{"compound": "fluorite-type O2Si", "space_group": "Fm-3m, #225", "method": "DFT-PBEsol", "density [g/cm³]": 4.214, "mean distance to the nearest neighbour [Å]": 1.974, "lattice constant a [Å]": 4.558, "shortest distance from Si to another atom [Å]": 1.974, "lab value": "O2Si (amorphous, fused quartz fiber): density = 2.2 g/cm³"}
{"compound": "cubic NiP2", "space_group": "Pa-3, #205", "method": "PET-OMAD-S (machine-learned potential)", "remark": "without LO-TO splitting", "highest zone-center phonon frequency [cm-1]": 470}
{"compound": "hcp Mg", "space_group": "P63/mmc", "system": "+3% biaxial strain in the (0001) plane, other dimensions held", "method": "DFT-PBE", "remark": "doubtful", "energy relative to the unstrained cell [meV/atom]": 10.75}
{"compound": "zinc-blende CdTe", "system": "+1.5% biaxial strain in the (001) plane", "method": "DFT-PBEsol", "density [g/cm³]": 5.771, "mean distance to the nearest neighbour [Å]": 2.821, "shortest distance from Te to its first shell of neighbours [Å]": 2.821, "longest distance from Te to its first shell of neighbours [Å]": 2.821, "strain normal to the (001) plane [%]": -2.054, "lab value": "unstrained CdTe (cubic, F-43m): density = 5.85 g/cm³"}
{"compound": "trigonal Al2As2InP", "space_group": "P3m1, #156", "method": "DFT-PBEsol", "hole mass (harmonic mean over directions) [m_e]": 0.193}
{"compound": "NbN", "space_group": "P63mc", "method": "revTPSS", "remark": "doubtful: it includes the strain energy of another functional's geometry", "energy relative to the P63/mmc structure [meV/atom]": 496.9}
{"compound": "rock-salt ClCs", "space_group": "Fm-3m, #225", "method": "DFT-r2SCAN", "remark": "doubtful", "hole mass (harmonic mean over directions) [m_e]": 2.156}
{"compound": "tetragonal Al2MoTi", "space_group": "I4/mmm, #139", "method": "PET-OMat-S (machine-learned potential)", "lowest optical phonon at the zone centre (negative if imaginary) [cm⁻¹]": 200.2}